Calculated properties

We ran HSE06+D3(BJ) on ReHf2S3Se3 [Cm] ((001) biaxial strain, ε = -0.5%) and found that its average DOS within approximately ±0.2 eV of the Fermi level is 0.110 states/eV per atom, its E$_{strained}$ − E$_{unstrained}$ is 0.424 meV per atom and its mean in-plane stress (negative in compression) is -0.664 GPa.
When Ga$_2$MgS$_2$Se$_2$ [C2, No. 5] (at the lattice parameters of MgAl$_2$Se$_2$S$_2$) is calculated with GGA-PBEsol, the electron effective mass m* is 0.17 m₀.
We ran HSE on Pb$_2$Pt$_2$Zn [P-3m1, No. 164] (at the lattice parameters of Pt$_2$ZnGa$_2$) and found that its average DOS within approximately ±0.2 eV of the Fermi level is 0.236 states/eV per atom.
We ran DFT-LDA on Ca2PdCuP2 [P-6m2] (-1% biaxial strain in the (0001) plane) and found that its average DOS within approximately ±0.2 eV of the Fermi level is 0.220 states/eV per atom, its E$_{strained}$ − E$_{unstrained}$ is 3.097 meV per atom and its mean in-plane stress (negative in compression) is -2.834 GPa.
When As2O2Se [I4/mmm] is calculated with GGA-PBEsol, the average DOS within approximately ±0.2 eV of the Fermi level is 0.065 states/eV per atom.
When Mg2HgBN3 [#139] is calculated with vdW-DF2, the volume is 13 Å3/atom.
When SrPdCoAl5 [Imm2] is calculated with PET-OMat-S (machine-learned potential), the bulk modulus K is 70 GPa.
We ran evGW0@r2SCAN on ordered Si$_{0.5}$Ge$_{0.4}$Sn$_{0.1}$ [Imm2, No. 44] (at 4 gigapascals) and found that its calculated band gap is 0.5 eV.
We ran GGA-PBEsol on FeNiPd [C2/m, No. 12] and found that its calculated band gap is 0.0 eV.
We ran PBEsol+D3(BJ) on C$_6$H$_9$N$_3$S$_2$ [P2$_1$, No. 4] and found that its calculated band gap is 1.7 eV.
We ran GGA-PBEsol on CrMoN$_2$ [P4/mmm, No. 123] (at 6 gigapascals) and found that its net magnetic moment μ is 0.5 Bohr magnetons per atom.
When AsF$_5$N$_2$ [Immm, No. 71] is calculated with evGW@r2SCAN, the calculated minimum direct energy gap is 11.60 eV.
When F$_4$MnZn [Pnc2, No. 30] is calculated with GGA-PBEsol (remark: not the ground state), the net magnetic moment μ is 0.8 Bohr magnetons per atom.
We ran PET-MAD-S 1.6+D3(BJ) (machine-learned potential) on ordered Sn$_{0.5}$Ge$_{0.5}$Si$_2$N$_4$ [Pm, No. 6] (-0.5% uniaxial strain parallel to [100]) and found that its volume is 11 Å3/atom.
When GeSSb$_4$Te$_6$ [P-3m1, No. 164] is calculated with SCAN+rVV10, the ΔH$_f$ is -0.1 eV per atom.
When AgAu$_8$Sn$_2$ [C2/m, No. 12] is calculated with SG4, the average DOS within approximately ±0.4 eV of the Fermi level is 0.295 states/eV per atom.
When Ba$_2$O$_{10}$P$_2$U [C2/m, No. 12] (ε$_{biax}$ = +2.25% in the (100) plane, all other strains zero) is calculated with DD-PBE0, the calculated minimum direct energy gap is 6.287 eV.
When F$_6$FeZr [P4/mmm, No. 123] (P4/mmm-ordered, unlike-pair fraction 33%) is calculated with v2-sregTM, the net magnetic moment μ is 0.5 Bohr magnetons per atom.
We ran PET-MAD-S 1.6 (machine-learned potential) on PdZr [P4/nmm, No. 129] and found that its bulk modulus K is 96 GPa.
When FeI$_3$Rb [P6$_3$/mmc, No. 194] (ferromagnetic alignment) is calculated with HSE12s, the net magnetic moment μ is 0.8 Bohr magnetons per atom.
We ran GGA-PBEsol on Cu$_7$Ir [P4/mmm, No. 123] and found that its volume is 12 Å3/atom.
When ordered Zn$_{0.25}$Hg$_{0.75}$S$_{0.25}$Te$_{0.75}$ [Pmm2, No. 25] is calculated with GGA-PBEsol, the volume is 30 Å3/atom.
When B$_2$FeMo [Pnma, No. 62] is calculated with SevenNet-l3i5 (machine-learned potential), the volume is 9 Å3/atom.
We ran vdW-DF-cx on LaO$_6$SbTa [P312, No. 149] (at the lattice parameters of LaRuSbO$_6$) and found that its average DOS within approximately ±0.2 eV of the Fermi level is 0.470 states/eV per atom.
When HfO$_4$Sn [P-4m2, No. 115] (at 6 gigapascals) is calculated with GGA-PBEsol, the calculated minimum direct energy gap is 2.191 eV.
When Pb2Sn2MgS5 [R3m] is calculated with GGA-PBEsol, the theoretical density is 5.959 g cm⁻³, the mean nearest-neighbour distance is 2.819 angstrom, the lattice parameter along the a axis is 4.024 angstrom, the unit-cell parameter c is 49.85 angstrom and the average distance from the Mg site to its 6 nearest neighbors is 2.690 angstrom.
We ran r²SCAN on Co$_6$MgScTi$_4$ [I4/mmm, No. 139] (at 15 gigapascals) and found that its calculated band gap is 0.0 eV.
We ran HSE on Sc3Au2Al4 [C2/m] and found that its average DOS within approximately ±0.2 eV of the Fermi level is 0.434 states/eV per atom.
When Ge$_2$MgPdPt [I-4m2, No. 119] is calculated with r²SCAN, the ΔH$_f$ is -0.4 eV per atom.
When Co$_3$Ni$_2$Pd$_2$ [R3m, No. 160] is calculated with r²SCAN, the average DOS within approximately ±0.2 eV of the Fermi level is 1.041 states/eV per atom, the spin polarization ratio near the Fermi energy is -72.82 % and the largest local spin magnetic moment μ$_{spin}$ is 2.060 μB.
We ran PET-OMat-S (machine-learned potential) on Ag$_5$Tl$_3$ [C2/m, No. 12] (remark: doubtful: it relaxed to a cell whose proportions differ from the given one's by over 8%) and found that its ΔH$_f$ is 0.1 eV per atom.
When GeI$_4$Tl$_2$ [I4/mmm, No. 139] is calculated with r²SCAN, the electron effective mass m* is 0.12 m₀.